Calculated properties

Formula  Symmetry  System  Method  Electron affinity [eV]
rhombohedral RhBO3(0001) surface  R-3c  terminated by a half-occupied layer of Rh over BO3, from the bulk band edges  r²SCAN  4.2